Relaxed structures from a DFT study of these cases:
- an O vacancy with added N near the interface of amorphous HfO2 on amorphous SiO2
- an O vacancy near the interface of amorphous HfO2 on amorphous SiO2

They can include metastable forms and reference structures, such as a clean host or a free molecule. Learned potentials proposed many of the starting structures, and made any amorphous part.

A periodic cell (Hf40NO149Si35, net moment 1 μB), relaxed in r2SCAN:
225
Lattice="11 0 0 0 11 0 0 0 24.3671" pbc="T T T"
O 6.949 3.665 0.144
Si 7.897 2.338 0.227
Hf 7.998 7.331 0.162
Hf 3.271 10.79 0.182
O 1.164 3.233 0.566
O 0.71 8.746 0.563
Hf 4.283 7.639 0.853
O 6.929 1.233 0.976
O 9.249 2.766 1.056
Hf 10.554 4.603 1.147
O 1.601 0.272 1.224
O 6.205 8.021 1.228
O 8.692 5.776 1.446
O 8.97 8.67 1.438
Hf 10.773 10.428 1.408
Hf 7.205 10.059 1.503
O 3.929 0.906 1.848
O 3.389 9.284 1.861
O 8.939 0.127 1.997
Hf 2.159 2.081 2.083
O 0.613 5.861 2.28
O 3.423 6.726 2.429
O 4.124 3.392 2.494
Hf 5.606 1.962 2.68
O 0.107 1.324 2.858
O 5.772 10.786 2.929
O 7.342 3.003 2.977
O 0.177 9.139 3.008
Hf 9.207 1.871 3.116
O 9.793 4.105 3.214
Hf 7.884 4.961 3.197
Hf 1.62 7.638 3.204
O 1.438 3.416 3.409
O 7.517 9.173 3.355
Hf 9.309 8.306 3.458
Hf 3.686 10.451 3.49
Hf 4.019 5.115 3.619
O 5.977 5.526 3.596
O 2.492 0.993 3.921
Hf 0.373 4.976 4.325
O 8.335 6.671 4.282
O 8.174 0.601 4.402
O 10.927 7.109 4.432
O 2.19 5.976 4.535
O 2.759 8.746 4.456
O 5.361 1.686 4.625
Hf 6.629 10.165 4.867
Hf 1.128 1.978 5.058
O 10.009 2.327 5.155
O 4.634 10.222 5.235
O 3.907 3.906 5.257
O 7.639 4.441 5.425
O 9.307 9.099 5.375
O 4.476 6.332 5.518
O 6.138 8.216 5.453
Hf 6.556 6.251 5.689
O 0.299 0.184 5.818
O 1.316 3.894 5.8
O 10.165 5.288 6.025
Hf 9.216 0.295 6.112
Hf 4.145 8.408 6.128
Hf 4.471 2.252 6.329
Hf 9.92 7.316 6.262
Hf 2.802 5.211 6.52
O 2.457 1.659 6.633
Hf 9.081 3.608 6.552
O 7.311 10.629 6.718
O 8.084 6.852 7.01
O 8.376 1.83 7.125
O 0.498 8.182 7.135
Hf 0.813 10.191 7.447
O 4.928 0.599 7.526
O 3.279 7.05 7.477
O 2.756 9.747 7.451
O 5.95 2.931 7.555
O 1.236 5.676 7.814
O 0.001 3.081 7.913
O 3.481 3.756 7.851
O 5.114 8.827 7.892
O 9.797 10.461 7.936
O 5.899 5.837 7.969
Hf 6.801 1.004 8.206
Hf 1.887 2.325 8.542
O 8.733 4.237 8.492
Hf 1.752 7.513 8.722
O 0.889 0.59 8.939
Hf 7.829 6.127 8.895
Hf 4.089 10.395 8.961
Hf 10.94 4.699 9.091
O 9.845 6.591 9.104
Hf 5.114 4.084 9.183
Hf 4.933 7.42 9.319
O 3.421 1.357 9.506
O 8.517 1.261 9.634
O 0.51 9.023 9.599
O 6.216 10.497 9.587
O 3.259 8.536 9.705
O 3.881 5.8 9.85
O 6.982 7.688 9.757
Hf 10.124 0.007 9.919
O 1.57 3.774 9.904
O 6.078 2.305 9.995
O 6.839 4.781 10.164
Hf 8.009 3.111 10.339
O 1.135 6.33 10.312
O 9.163 9.332 10.702
O 9.843 3.92 10.786
Hf 10.482 7.673 10.798
O 4.04 3.676 10.98
Hf 7.123 9.374 10.981
O 4.108 10.655 11.216
O 5.174 8.35 11.33
Hf 4.339 1.734 11.412
Hf 2.573 5.05 11.361
O 10.707 1.174 11.472
O 8.954 6.628 11.704
O 7.521 10.932 12.131
Si 4.247 9.388 12.208
O 8.244 2.479 12.34
Hf 10.407 2.833 12.382
O 0.964 4.17 12.353
O 0.496 7.492 12.482
O 2.745 1.77 12.555
O 5.746 1.764 12.823
Si 7.258 1.267 12.971
O 3.445 5.933 13.025
O 7.364 8.169 12.969
O 2.86 9.055 12.966
Si 8.444 6.932 13.182
O 5.307 9.749 13.426
Si 1.98 1.55 13.934
O 1.359 0.028 13.995
O 7.715 5.704 13.96
Si 0.217 7.243 14.035
N 0.772 2.785 14.099
Si 6.271 8.661 14.129
O 9.602 7.432 14.201
Si 2.044 9.576 14.291
Si 4.306 6.082 14.38
O 5.42 7.319 14.424
O 7.705 0.981 14.514
O 9.601 4.005 14.459
O 0.608 5.753 14.61
O 4.996 4.62 14.667
O 0.995 8.446 14.79
Si 0.211 4.207 14.917
O 3.008 1.718 15.141
Si 8.32 4.798 15.162
O 7.234 9.411 15.206
O 3.088 9.769 15.498
Si 7.863 10.868 15.674
O 7.174 3.862 15.807
O 3.504 6.401 15.786
Si 5.558 3.922 16.027
O 9.416 10.917 16.183
O 5.043 2.439 16.419
O 8.984 5.652 16.357
O 0.349 3.96 16.501
Si 3.524 1.929 16.634
O 7.072 0.245 17.027
O 0.485 1.34 17.032
Si 3.441 10.02 17.039
O 5.003 9.732 17.183
O 4.985 4.8 17.272
Si 4.184 6.213 17.256
O 2.577 2.993 17.418
O 3.319 0.571 17.467
Si 10.111 0.581 17.502
Si 0.974 2.84 17.499
O 5.364 7.262 17.579
Si 8.998 5.718 17.976
O 2.562 9.072 17.989
Si 6.258 10.267 18.008
O 9.243 1.738 18.264
O 3.067 6.476 18.4
O 7.655 6.394 18.479
O 10.253 6.593 18.474
O 7.083 8.949 18.483
O 8.993 4.26 18.634
O 10.359 10.449 18.629
Si 6.502 7.45 18.704
O 0.366 3.116 18.971
Si 2.63 7.894 19.094
Si 9.757 2.976 19.198
O 5.88 0.107 19.329
O 1.198 7.72 19.754
Si 10.68 7.239 19.893
Si 9.8 10.147 20.13
O 5.951 7.173 20.199
O 3.666 8.368 20.258
O 9.795 8.542 20.289
O 8.307 10.713 20.35
Si 6.86 0.385 20.579
O 6.995 1.976 20.776
O 9.463 2.777 20.77
O 10.505 6.135 21.074
Si 4.702 7.508 21.169
O 10.751 10.895 21.204
Si 8.112 2.744 21.657
O 3.889 6.199 21.654
O 6.168 10.775 21.894
O 7.602 4.229 22.016
O 5.322 8.352 22.423
O 0.868 1.877 22.589
O 0.961 7.52 22.63
Si 0.309 0.34 22.651
Si 10.623 6.547 22.651
O 2.47 4.115 22.754
O 5.068 4.174 22.781
Si 3.758 5.125 22.881
O 1.617 10.298 22.929
Si 6.081 9.661 23.031
O 8.314 1.945 23.064
O 9.339 7.372 23.115
Si 6.564 4.589 23.221
Si 1.89 2.783 23.485
Si 1.498 8.711 23.55
O 6.692 6.12 23.621
O 10.756 5.305 23.688
O 3.099 8.671 23.834
O 7.477 9.333 23.779
O 10.349 0.053 23.888
O 3.057 1.771 23.984
O 3.784 5.971 24.245
O 5.231 10.252 24.297

A periodic cell (Hf40NO149Si35, charge -1), relaxed in r2SCAN:
225
Lattice="11 0 0 0 11 0 0 0 24.3671" pbc="T T T"
O 6.911 3.672 0.102
Hf 3.266 10.814 0.141
Si 7.88 2.36 0.193
Hf 8 7.328 0.164
O 1.162 3.227 0.525
O 0.69 8.781 0.525
Hf 4.291 7.674 0.828
O 6.926 1.251 0.952
O 9.232 2.79 1.017
Hf 10.562 4.606 1.138
O 1.61 0.3 1.162
O 6.216 8.018 1.22
O 8.978 8.696 1.403
Hf 10.776 10.467 1.376
O 8.706 5.804 1.459
Hf 7.211 10.07 1.49
O 3.948 0.923 1.796
O 3.351 9.285 1.852
O 8.94 0.148 1.968
Hf 2.182 2.101 2.035
O 0.659 5.865 2.23
O 3.472 6.751 2.417
O 4.152 3.413 2.477
Hf 5.622 1.981 2.654
O 0.113 1.347 2.79
O 5.778 10.79 2.905
O 7.355 3.031 2.959
O 0.202 9.177 2.964
Hf 9.21 1.891 3.087
O 9.825 4.115 3.187
Hf 7.913 4.987 3.239
Hf 1.656 7.673 3.162
O 7.53 9.18 3.329
O 1.46 3.425 3.357
Hf 9.339 8.333 3.415
Hf 3.708 10.464 3.461
Hf 4.068 5.145 3.619
O 6.017 5.559 3.588
O 2.496 0.995 3.846
Hf 0.428 5.004 4.281
O 8.4 6.706 4.31
O 8.173 0.622 4.365
O 10.969 7.133 4.353
O 2.761 8.773 4.442
O 2.237 5.997 4.512
O 5.379 1.684 4.593
Hf 6.645 10.166 4.856
Hf 1.146 1.991 4.99
O 10.027 2.322 5.108
O 3.961 3.912 5.246
O 4.65 10.225 5.21
O 9.337 9.13 5.314
O 7.687 4.47 5.412
O 6.17 8.217 5.444
O 4.517 6.329 5.517
O 0.314 0.186 5.691
O 1.367 3.902 5.743
Hf 6.598 6.261 5.758
O 10.222 5.306 5.957
Hf 9.223 0.327 6.079
Hf 4.157 8.404 6.105
Hf 9.916 7.32 6.181
Hf 4.52 2.25 6.312
O 2.504 1.64 6.524
Hf 9.15 3.615 6.54
Hf 2.845 5.188 6.522
O 7.321 10.673 6.689
O 8.155 6.883 7.041
O 8.431 1.847 7.145
O 0.513 8.121 7.082
Hf 0.841 10.146 7.269
O 3.292 7.039 7.445
O 2.784 9.714 7.413
O 4.936 0.624 7.549
O 6.003 2.93 7.534
O 0.04 3.075 7.795
O 1.294 5.606 7.841
O 5.142 8.841 7.835
O 9.844 10.393 7.818
O 3.511 3.711 7.854
O 6.011 5.831 7.916
Hf 6.833 1.037 8.247
Hf 1.894 2.263 8.428
O 8.89 4.311 8.415
O 0.937 0.524 8.734
Hf 1.764 7.514 8.692
Hf 7.904 6.089 8.932
Hf 4.111 10.399 8.962
Hf 10.948 4.648 9.065
Hf 5.204 4.029 9.211
O 9.92 6.556 9.168
Hf 5.02 7.451 9.267
O 3.376 1.335 9.513
O 0.508 8.994 9.597
O 6.213 10.461 9.561
O 8.52 1.17 9.669
O 3.293 8.505 9.672
O 4.091 5.782 9.769
O 7.025 7.668 9.762
Hf 10.192 10.888 9.831
O 6.078 2.254 9.999
O 1.419 3.488 9.972
O 6.963 4.678 10.131
O 1.261 6.337 10.282
Hf 8.066 2.959 10.58
O 9.189 9.305 10.748
O 9.931 3.824 10.833
Hf 10.516 7.63 10.83
O 4.047 3.716 11.018
Hf 7.152 9.386 10.985
O 10.887 1.041 11.22
O 4.075 10.653 11.22
O 5.196 8.379 11.304
Hf 4.095 1.752 11.46
Hf 2.848 5.398 11.46
O 8.939 6.604 11.699
Hf 0.451 2.868 11.807
Si 4.239 9.377 12.204
O 7.324 10.896 12.222
O 7.861 2.467 12.426
O 1.542 4.438 12.381
O 2.341 1.69 12.466
O 0.542 7.324 12.482
O 5.426 1.623 12.896
O 2.819 9.039 12.907
O 7.355 8.162 12.962
Si 6.988 1.24 13.05
O 3.665 6.302 13.055
Si 8.423 6.904 13.181
O 5.236 9.676 13.482
N 0.402 2.589 13.941
Si 1.631 1.429 13.956
O 7.683 5.709 13.988
Si 0.187 7.051 14.024
O 1.231 10.836 14.047
O 9.602 7.434 14.157
Si 6.306 8.674 14.15
Si 2.005 9.421 14.279
O 0.377 5.514 14.526
Si 4.375 6.228 14.488
O 7.407 1.008 14.606
O 5.574 7.335 14.633
O 4.881 4.689 14.694
O 9.327 3.895 14.821
O 1.054 8.205 14.783
Si 10.953 3.941 14.869
O 2.759 1.707 15.065
O 7.243 9.425 15.225
Si 8.17 4.88 15.308
O 3.075 9.634 15.471
Si 7.732 10.908 15.72
O 3.534 6.55 15.867
O 6.986 4.026 15.998
Si 5.382 3.942 16.05
O 4.921 2.41 16.226
O 9.289 10.982 16.189
O 0.369 3.808 16.436
Si 3.429 1.871 16.507
O 8.745 5.886 16.452
Si 3.403 9.928 17.006
O 6.915 0.182 17.087
O 0.452 1.223 17.09
O 3.395 0.496 17.321
O 4.678 4.679 17.318
Si 4.178 6.216 17.328
O 4.917 9.497 17.313
O 2.549 2.855 17.445
Si 10.029 0.55 17.514
Si 0.947 2.743 17.487
O 5.557 7.005 17.612
Si 8.998 5.771 18.038
O 2.434 9.134 18.015
Si 6.169 10.157 18.068
O 9.192 1.712 18.297
O 9.037 4.248 18.522
O 3.118 6.603 18.482
O 10.32 6.59 18.472
O 7.073 8.891 18.532
O 10.217 10.378 18.613
Si 6.551 7.381 18.814
O 7.795 6.404 18.874
O 0.351 3.064 18.962
Si 2.59 7.992 19.147
Si 9.741 2.973 19.168
O 5.795 0.003 19.392
O 1.178 7.765 19.827
Si 10.671 7.24 19.91
Si 9.725 10.117 20.138
O 5.856 7.191 20.254
O 3.617 8.491 20.316
O 9.756 8.516 20.328
O 8.233 10.665 20.416
Si 6.793 0.36 20.605
O 6.954 1.956 20.742
O 9.415 2.822 20.741
O 10.501 6.12 21.076
Si 4.62 7.571 21.205
O 10.701 10.909 21.164
Si 8.062 2.752 21.616
O 3.782 6.27 21.666
O 7.536 4.233 21.968
O 6.099 10.82 21.954
O 0.858 1.885 22.537
O 5.288 8.368 22.467
Si 0.285 0.351 22.604
Si 10.616 6.542 22.648
O 0.959 7.506 22.633
O 2.434 4.142 22.73
O 5.023 4.234 22.744
Si 3.705 5.17 22.871
O 1.589 10.304 22.868
O 8.283 1.964 23.027
O 9.336 7.372 23.113
Si 6.066 9.67 23.059
Si 6.527 4.611 23.189
Si 1.875 2.789 23.438
Si 1.481 8.73 23.518
O 6.688 6.135 23.604
O 10.74 5.295 23.675
O 3.082 8.708 23.811
O 7.478 9.343 23.765
O 10.338 0.085 23.853
O 3.062 1.783 23.91
O 3.753 6 24.243
O 5.231 10.224 24.352

A periodic cell (Hf40NO149Si35, net moment 1 μB), relaxed in r2SCAN:
225
Lattice="11 0 0 0 11 0 0 0 24.3671" pbc="T T T"
O 6.924 3.689 0.117
Si 7.888 2.375 0.203
Hf 7.995 7.351 0.162
Hf 3.263 10.813 0.168
O 1.143 3.252 0.547
O 0.693 8.781 0.542
Hf 4.289 7.672 0.842
O 6.934 1.266 0.967
O 9.238 2.804 1.036
Hf 10.559 4.629 1.143
O 1.606 0.299 1.208
O 6.21 8.043 1.229
O 8.975 8.709 1.417
Hf 10.774 10.462 1.388
O 8.697 5.823 1.466
Hf 7.21 10.085 1.497
O 3.951 0.928 1.819
O 3.364 9.298 1.859
O 8.946 0.159 1.985
Hf 2.189 2.116 2.038
O 0.646 5.884 2.254
O 3.458 6.759 2.435
O 4.151 3.421 2.489
Hf 5.624 1.987 2.666
O 0.118 1.371 2.842
O 5.779 10.805 2.92
O 7.351 3.044 2.97
O 0.191 9.175 2.986
Hf 9.21 1.904 3.096
O 9.815 4.134 3.204
Hf 7.902 4.997 3.222
Hf 1.64 7.675 3.181
O 7.527 9.193 3.342
O 1.469 3.449 3.37
Hf 9.327 8.335 3.428
Hf 3.701 10.475 3.473
Hf 4.052 5.148 3.62
O 6.003 5.572 3.6
O 2.507 1.017 3.865
Hf 0.414 5.009 4.3
O 8.374 6.708 4.321
O 8.171 0.633 4.382
O 10.95 7.135 4.384
O 2.224 6.003 4.534
O 2.754 8.781 4.455
O 5.392 1.7 4.615
Hf 6.639 10.183 4.86
Hf 1.135 2.001 4.984
O 10.015 2.34 5.13
O 4.644 10.239 5.222
O 3.964 3.929 5.266
O 9.328 9.134 5.335
O 7.657 4.471 5.422
O 4.503 6.349 5.529
O 6.157 8.235 5.453
O 0.31 0.201 5.72
Hf 6.581 6.279 5.729
O 1.358 3.903 5.765
O 10.209 5.309 5.992
Hf 9.222 0.339 6.086
Hf 4.146 8.421 6.114
Hf 9.901 7.329 6.207
Hf 4.524 2.263 6.321
O 2.505 1.653 6.539
Hf 9.109 3.629 6.535
Hf 2.84 5.206 6.521
O 7.316 10.68 6.705
O 8.12 6.876 7.043
O 0.507 8.127 7.108
O 8.428 1.851 7.163
Hf 0.831 10.153 7.295
O 2.775 9.735 7.418
O 3.284 7.05 7.47
O 4.934 0.628 7.551
O 5.997 2.932 7.582
O 0.044 3.079 7.843
O 9.828 10.397 7.841
O 3.502 3.735 7.873
O 1.29 5.615 7.855
O 5.128 8.848 7.858
O 5.963 5.832 7.966
Hf 6.828 1.021 8.241
Hf 1.897 2.279 8.409
O 8.873 4.32 8.426
Hf 1.752 7.507 8.717
O 0.919 0.545 8.763
Hf 7.872 6.096 8.929
Hf 10.925 4.683 9.05
Hf 4.092 10.403 8.959
Hf 5.178 4.058 9.223
O 9.897 6.579 9.153
Hf 4.989 7.452 9.283
O 3.368 1.346 9.506
O 0.495 9.001 9.613
O 6.204 10.475 9.575
O 8.506 1.183 9.685
O 3.266 8.521 9.684
O 4.029 5.8 9.832
O 7.001 7.668 9.777
Hf 10.17 10.884 9.836
O 1.445 3.539 10.007
O 6.025 2.258 10.063
O 6.945 4.677 10.146
O 1.214 6.304 10.314
Hf 8.045 2.968 10.585
O 9.165 9.305 10.74
O 9.931 3.813 10.82
Hf 10.49 7.642 10.831
O 4.022 3.723 11.044
Hf 7.127 9.387 10.993
O 4.075 10.666 11.227
O 10.857 1 11.295
O 5.173 8.383 11.312
Hf 4.221 1.755 11.41
Hf 2.789 5.328 11.48
Hf 0.458 2.829 11.676
O 8.934 6.602 11.703
Si 4.23 9.39 12.212
O 7.342 10.894 12.23
O 2.408 1.729 12.429
O 7.891 2.467 12.434
O 1.521 4.329 12.541
O 0.532 7.382 12.487
O 5.464 1.624 12.927
O 2.804 9.069 12.916
O 7.327 8.155 12.962
Si 7.025 1.236 13.068
O 3.634 6.237 13.054
Si 8.408 6.914 13.178
O 5.232 9.684 13.488
Si 1.801 1.474 13.92
N 0.545 2.722 13.917
O 7.698 5.699 13.981
Si 0.168 7.168 14.03
O 1.28 10.939 14.059
O 9.573 7.478 14.155
Si 6.292 8.675 14.162
Si 2.014 9.49 14.286
Si 4.368 6.196 14.486
O 7.472 1.003 14.614
O 0.426 5.65 14.572
O 5.545 7.332 14.624
O 9.414 3.918 14.749
O 4.918 4.672 14.706
O 1 8.335 14.791
Si 0.016 4.105 14.891
O 2.865 1.799 15.056
O 7.251 9.424 15.224
Si 8.215 4.861 15.278
O 3.092 9.675 15.465
Si 7.79 10.893 15.724
O 3.507 6.503 15.855
O 7.051 3.985 15.964
Si 5.444 3.944 16.066
O 9.357 10.972 16.17
O 4.978 2.418 16.305
O 0.419 3.874 16.432
O 8.818 5.848 16.416
Si 3.471 1.907 16.545
O 0.47 1.288 17.047
Si 3.429 9.958 17.003
O 7.024 0.192 17.11
O 4.971 9.617 17.242
O 3.331 0.525 17.329
O 4.775 4.723 17.326
Si 4.144 6.214 17.332
O 2.576 2.914 17.443
Si 10.067 0.577 17.502
Si 0.974 2.79 17.491
O 5.434 7.125 17.654
Si 8.988 5.78 18.02
O 2.503 9.1 17.992
Si 6.208 10.203 18.07
O 9.222 1.741 18.272
O 9.046 4.27 18.536
O 3.043 6.537 18.468
O 10.276 6.634 18.476
O 7.054 8.909 18.564
O 10.278 10.426 18.619
O 7.712 6.385 18.752
Si 6.507 7.404 18.817
O 0.365 3.099 18.957
Si 2.591 7.96 19.134
Si 9.753 2.991 19.17
O 5.811 0.062 19.377
O 1.165 7.802 19.805
Si 10.658 7.276 19.91
Si 9.747 10.157 20.135
O 5.888 7.171 20.286
O 3.637 8.447 20.287
O 9.747 8.556 20.322
O 8.258 10.725 20.379
Si 6.811 0.398 20.598
O 9.428 2.829 20.741
O 6.959 1.992 20.76
O 10.495 6.153 21.074
Si 4.635 7.56 21.215
O 10.719 10.925 21.182
Si 8.079 2.775 21.629
O 3.791 6.27 21.689
O 6.128 10.822 21.936
O 7.563 4.258 21.988
O 5.283 8.388 22.468
Si 0.293 0.363 22.624
O 0.864 1.898 22.56
Si 10.614 6.565 22.649
O 0.956 7.53 22.632
O 2.442 4.147 22.751
O 5.037 4.234 22.755
Si 3.718 5.167 22.89
O 1.601 10.319 22.9
O 8.3 1.983 23.039
O 9.333 7.395 23.116
Si 6.066 9.69 23.055
Si 6.538 4.624 23.2
Si 1.867 2.808 23.468
Si 1.485 8.737 23.533
O 6.683 6.15 23.617
O 10.74 5.321 23.682
O 3.084 8.705 23.83
O 7.473 9.359 23.776
O 10.344 0.091 23.871
O 3.04 1.809 23.988
O 3.765 5.992 24.267
O 5.229 10.264 24.337

A periodic cell (Hf40NO149Si35, charge +1), relaxed in r2SCAN:
225
Lattice="11 0 0 0 11 0 0 0 24.3671" pbc="T T T"
O 6.965 3.683 0.106
Hf 8.008 7.348 0.144
Si 7.919 2.361 0.203
Hf 3.271 10.779 0.203
O 1.163 3.246 0.576
O 0.735 8.732 0.553
Hf 4.3 7.629 0.875
O 6.956 1.252 0.96
O 9.259 2.79 1.06
Hf 10.571 4.615 1.143
O 6.219 8.021 1.229
O 1.597 0.27 1.26
O 8.999 8.702 1.411
Hf 10.778 10.398 1.372
O 8.698 5.808 1.463
Hf 7.222 10.077 1.484
O 3.941 0.902 1.862
O 3.384 9.279 1.877
O 8.971 0.144 1.985
Hf 2.179 2.095 2.083
O 0.632 5.873 2.282
O 4.147 3.393 2.505
O 3.441 6.719 2.458
Hf 5.626 1.966 2.674
O 0.141 1.396 2.92
O 5.796 10.791 2.924
O 7.355 3.017 2.983
O 0.188 9.14 2.997
Hf 9.221 1.885 3.102
O 9.807 4.119 3.221
Hf 7.899 4.973 3.191
Hf 1.631 7.647 3.197
O 7.529 9.161 3.325
O 1.498 3.459 3.424
Hf 9.32 8.299 3.424
Hf 3.702 10.464 3.491
Hf 4.014 5.101 3.644
O 5.985 5.503 3.636
O 2.528 1.016 3.946
Hf 0.383 4.992 4.324
O 8.344 6.67 4.301
O 8.177 0.609 4.383
O 10.928 7.118 4.414
O 2.757 8.756 4.466
O 5.354 1.686 4.617
O 2.191 5.989 4.57
Hf 6.653 10.138 4.848
Hf 1.125 1.991 5.036
O 10.007 2.344 5.186
O 4.66 10.206 5.224
O 3.877 3.894 5.293
O 9.297 9.111 5.336
O 6.144 8.196 5.443
O 7.667 4.436 5.469
O 4.481 6.31 5.544
Hf 6.561 6.238 5.685
O 0.298 0.186 5.774
O 1.283 3.897 5.83
O 10.19 5.314 6.041
Hf 9.216 0.327 6.088
Hf 4.132 8.389 6.098
Hf 9.902 7.337 6.226
Hf 4.442 2.209 6.307
Hf 2.774 5.193 6.546
Hf 9.117 3.629 6.573
O 2.423 1.659 6.669
O 7.322 10.632 6.703
O 8.099 6.833 7.032
O 8.384 1.848 7.138
O 0.491 8.15 7.142
O 2.764 9.736 7.413
Hf 0.827 10.186 7.384
O 4.922 0.579 7.514
O 5.936 2.906 7.522
O 3.243 7.049 7.473
O 3.459 3.749 7.905
O 5.117 8.823 7.863
O 9.81 10.425 7.874
O 0.045 3.099 8.04
O 1.265 5.611 7.96
O 5.901 5.814 7.979
Hf 6.799 0.982 8.188
Hf 1.886 2.329 8.584
O 8.79 4.204 8.572
Hf 1.723 7.494 8.751
O 0.905 0.561 8.906
Hf 7.852 6.109 8.906
Hf 4.058 10.381 8.938
Hf 5.178 4.042 9.121
O 9.85 6.536 9.203
Hf 10.949 4.679 9.256
Hf 4.957 7.429 9.256
O 3.44 1.339 9.487
O 8.514 1.22 9.616
O 0.482 9.014 9.602
O 6.157 10.497 9.6
O 6.986 7.669 9.738
O 3.248 8.511 9.677
O 3.892 5.81 9.84
Hf 10.118 10.928 9.852
O 6.123 2.284 9.964
O 1.563 3.721 10.152
O 6.868 4.753 10.163
Hf 8.035 3.079 10.322
O 1.145 6.332 10.45
O 9.107 9.304 10.652
Hf 10.45 7.709 10.839
O 4.148 3.663 10.926
O 9.896 3.826 10.963
Hf 7.084 9.358 10.973
Hf 2.746 5.075 11.249
O 3.981 10.614 11.227
O 5.159 8.329 11.27
Hf 4.32 1.696 11.368
O 10.597 1.007 11.476
O 8.977 6.633 11.806
Si 4.208 9.322 12.167
O 7.482 10.878 12.155
O 2.682 1.895 12.427
O 8.129 2.392 12.364
Hf 10.179 2.547 12.497
O 0.381 7.801 12.551
O 5.647 1.679 12.839
O 7.268 8.174 12.941
Si 7.148 1.182 13.005
O 3.386 5.848 13.02
O 2.914 8.799 12.98
Si 8.387 7.003 13.238
O 5.258 9.752 13.371
O 0.832 3.709 13.534
Si 2 1.399 13.784
O 1.53 10.855 13.789
N 0.537 2.268 14.026
O 7.669 5.786 14.036
Si 0.064 7.491 14.085
Si 6.182 8.658 14.113
O 9.46 7.669 14.263
Si 2.144 9.445 14.276
Si 4.251 6.054 14.377
O 5.325 7.316 14.376
O 7.622 0.941 14.54
O 9.496 4.021 14.463
O 0.404 5.976 14.559
O 4.976 4.614 14.659
Si 0.062 4.444 14.831
O 0.98 8.52 14.91
O 3.017 1.684 14.981
Si 8.247 4.828 15.204
O 7.122 9.387 15.218
O 3.198 9.677 15.466
Si 7.778 10.826 15.705
O 3.449 6.371 15.776
O 7.122 3.884 15.852
Si 5.501 3.906 16.031
O 9.335 10.866 16.194
O 5.005 2.404 16.345
O 0.405 3.982 16.308
O 8.989 5.66 16.367
Si 3.479 1.893 16.498
O 0.41 1.337 16.94
O 6.989 0.22 17.049
Si 3.404 9.985 17.031
Si 4.15 6.196 17.245
O 3.24 0.553 17.344
Si 0.935 2.839 17.342
O 2.536 2.968 17.26
O 4.897 4.755 17.275
O 4.933 9.694 17.343
Si 10.068 0.567 17.477
O 5.375 7.213 17.511
Si 8.98 5.721 17.992
O 2.465 9.07 17.954
Si 6.219 10.259 18.083
O 9.212 1.728 18.247
O 3.055 6.498 18.393
O 7.639 6.395 18.485
O 10.243 6.582 18.484
O 7.052 8.936 18.521
O 8.95 4.251 18.615
O 10.357 10.458 18.618
Si 6.465 7.432 18.685
O 0.341 3.165 18.811
Si 9.755 2.978 19.145
Si 2.595 7.911 19.079
O 5.888 0.125 19.394
O 1.183 7.713 19.768
Si 10.665 7.24 19.9
Si 9.815 10.155 20.126
O 5.878 7.127 20.159
O 3.642 8.404 20.227
O 9.789 8.549 20.286
O 8.329 10.729 20.374
Si 6.895 0.426 20.614
O 9.53 2.794 20.735
O 7.055 2.017 20.765
O 10.491 6.138 21.082
Si 4.668 7.539 21.146
O 10.797 10.889 21.187
Si 8.184 2.779 21.636
O 3.843 6.259 21.687
O 7.668 4.262 21.996
O 6.211 10.865 21.955
O 5.334 8.414 22.356
Si 0.344 0.338 22.635
O 0.905 1.876 22.592
O 0.987 7.511 22.62
O 5.105 4.219 22.713
Si 10.637 6.557 22.65
O 2.501 4.12 22.778
Si 3.782 5.145 22.881
O 1.652 10.296 22.939
O 8.38 1.982 23.049
Si 6.083 9.692 23.026
O 9.372 7.404 23.126
Si 6.599 4.613 23.176
Si 1.906 2.793 23.501
Si 1.529 8.697 23.54
O 6.724 6.144 23.586
O 10.761 5.316 23.691
O 3.126 8.654 23.844
O 7.475 9.34 23.778
O 10.374 0.044 23.864
O 3.055 1.784 24.048
O 3.84 5.954 24.27
O 5.233 10.253 24.308
